Computed values

Crystal	Space group	Theory	Remark	Result
rhombohedral Sc2Zr5O13	R3	r2SCAN	signs depend on the cell's orientation	nonlinear optical coefficient d22 0.26 pm/V; nonlinear optical coefficient d11 0.25 pm/V; nonlinear optical coefficient d33 0.16 pm/V; nonlinear optical coefficient d31 -0.09 pm/V
orthorhombic Cs2S3	Cmc2_1	r2SCAN	signs depend on the cell's orientation	nonlinear optical coefficient d33 28.2 pm/V; nonlinear optical coefficient d31 18.9 pm/V; nonlinear optical coefficient d32 3.85 pm/V
triclinic BiAs2S4	P1	r2SCAN	signs depend on the cell's orientation	nonlinear optical coefficient d11 -12.5 pm/V; nonlinear optical coefficient d13 11.9 pm/V; nonlinear optical coefficient d14 4.81 pm/V; nonlinear optical coefficient d16 4.26 pm/V
YBiTe3	R3m	r2SCAN	signs depend on the cell's orientation	nonlinear optical coefficient d33 -229 pm/V; nonlinear optical coefficient d22 204 pm/V; nonlinear optical coefficient d31 104 pm/V
rhombohedral Zn2InSbO6	R3	r2SCAN	signs depend on the cell's orientation	nonlinear optical coefficient d11 1.56 pm/V; nonlinear optical coefficient d31 1.40 pm/V; nonlinear optical coefficient d22 0.51 pm/V; nonlinear optical coefficient d33 -0.45 pm/V
hexagonal NaSrP	P-62m	r2SCAN	signs depend on the cell's orientation	nonlinear optical coefficient d11 17.3 pm/V
tetragonal AgGaGeSe4	I-4	r2SCAN	signs depend on the cell's orientation	nonlinear optical coefficient d14 56.3 pm/V; nonlinear optical coefficient d31 -15.8 pm/V
monoclinic GaAlSe3	Cc	r2SCAN	signs depend on the cell's orientation	nonlinear optical coefficient d33 -55.4 pm/V; nonlinear optical coefficient d11 30.8 pm/V; nonlinear optical coefficient d12 -23.1 pm/V; nonlinear optical coefficient d32 16.8 pm/V; nonlinear optical coefficient d31 13.4 pm/V; nonlinear optical coefficient d13 1.09 pm/V
rhombohedral MoS2	-	r2SCAN	signs depend on the cell's orientation	nonlinear optical coefficient d33 -12.3 pm/V; nonlinear optical coefficient d31 -3.07 pm/V; nonlinear optical coefficient d22 -2.99 pm/V
Na3POS3	Cmc21	r2SCAN	signs depend on the cell's orientation	nonlinear optical coefficient d31 2.64 pm/V; nonlinear optical coefficient d32 1.27 pm/V; nonlinear optical coefficient d33 -0.73 pm/V
triclinic BaBS3	P1	r2SCAN	signs depend on the cell's orientation	nonlinear optical coefficient d14 -2.05 pm/V; nonlinear optical coefficient d13 -1.54 pm/V; nonlinear optical coefficient d11 -0.92 pm/V; nonlinear optical coefficient d33 0.84 pm/V
monoclinic YTa(PO4)2(SO4)	Cc	r2SCAN	signs depend on the cell's orientation	nonlinear optical coefficient d33 -1.41 pm/V; nonlinear optical coefficient d31 1.34 pm/V; nonlinear optical coefficient d11 1.21 pm/V; nonlinear optical coefficient d12 -1.19 pm/V; nonlinear optical coefficient d13 -0.62 pm/V; nonlinear optical coefficient d32 0.23 pm/V
tetragonal ordered Hf0.5Zr0.5O2	P-4m2	r2SCAN	signs depend on the cell's orientation	nonlinear optical coefficient d31 1.01 pm/V
tetragonal ordered AlAs0.5P0.5	P-4m2	r2SCAN	signs depend on the cell's orientation	nonlinear optical coefficient d31 20.5 pm/V
monoclinic Be2Ge2AsP3	C2	r2SCAN	signs depend on the cell's orientation	nonlinear optical coefficient d16 29.3 pm/V; nonlinear optical coefficient d14 -22.7 pm/V; nonlinear optical coefficient d23 -22.1 pm/V; nonlinear optical coefficient d22 2.45 pm/V
tetragonal Ba2ScO3F	I4mm	r2SCAN	signs depend on the cell's orientation	nonlinear optical coefficient d33 1.65 pm/V; nonlinear optical coefficient d31 0.76 pm/V
orthorhombic AlNbO4	Pnc2	r2SCAN	signs depend on the cell's orientation	nonlinear optical coefficient d33 -3.54 pm/V; nonlinear optical coefficient d32 1.85 pm/V; nonlinear optical coefficient d31 -0.26 pm/V
tetragonal ZnBeS2	I-42d	r2SCAN	signs depend on the cell's orientation	nonlinear optical coefficient d14 5.96 pm/V
orthorhombic Bi3AlS6	Cmc2_1	r2SCAN	signs depend on the cell's orientation	nonlinear optical coefficient d33 -33.9 pm/V; nonlinear optical coefficient d32 27.2 pm/V; nonlinear optical coefficient d31 23.9 pm/V
triclinic BaAg2GeTeS3	P1	r2SCAN	signs depend on the cell's orientation	nonlinear optical coefficient d22 -29.6 pm/V; nonlinear optical coefficient d11 -17.1 pm/V; nonlinear optical coefficient d31 -16.1 pm/V; nonlinear optical coefficient d33 -15.2 pm/V; nonlinear optical coefficient d32 13.7 pm/V; nonlinear optical coefficient d23 13.2 pm/V
Ho3GaO6	Cmc21	r2SCAN	signs depend on the cell's orientation	nonlinear optical coefficient d33 -1.68 pm/V; nonlinear optical coefficient d31 1.00 pm/V; nonlinear optical coefficient d32 0.77 pm/V
tetragonal SrSiP2	I-42d	r2SCAN	signs depend on the cell's orientation	nonlinear optical coefficient d14 26.8 pm/V
defect chalcopyrite HgIn2Se4	-	r2SCAN	signs depend on the cell's orientation	nonlinear optical coefficient d14 63.3 pm/V; nonlinear optical coefficient d31 -8.74 pm/V
GaVO4	I-4	r2SCAN	signs depend on the cell's orientation	nonlinear optical coefficient d14 2.31 pm/V; nonlinear optical coefficient d31 2.09 pm/V
monoclinic RhSi3P3	P2_1	r2SCAN	signs depend on the cell's orientation	nonlinear optical coefficient d22 49.2 pm/V; nonlinear optical coefficient d14 23.8 pm/V; nonlinear optical coefficient d23 -5.71 pm/V; nonlinear optical coefficient d16 -4.74 pm/V
SrCl2·6H2O	P321	r2SCAN	signs depend on the cell's orientation	nonlinear optical coefficient d11 0.25 pm/V
In2SiTe	I-42d	r2SCAN	signs depend on the cell's orientation	nonlinear optical coefficient d14 -193 pm/V
cubic TiSiO4	F-43m	r2SCAN	signs depend on the cell's orientation	nonlinear optical coefficient d14 4.72 pm/V
NaZnSiO3(OH)	P212121	r2SCAN	signs depend on the cell's orientation	nonlinear optical coefficient d14 -0.09 pm/V
orthorhombic Na3LiP2O7	C222_1	r2SCAN	signs depend on the cell's orientation	nonlinear optical coefficient d14 -0.10 pm/V
triclinic FeSi4P4	P1	r2SCAN	signs depend on the cell's orientation	nonlinear optical coefficient d23 -6.97 pm/V; nonlinear optical coefficient d31 -6.57 pm/V; nonlinear optical coefficient d12 -3.15 pm/V; nonlinear optical coefficient d13 0.74 pm/V
tetragonal AgGeBO4	I-4	r2SCAN	signs depend on the cell's orientation	nonlinear optical coefficient d31 2.31 pm/V; nonlinear optical coefficient d14 -0.85 pm/V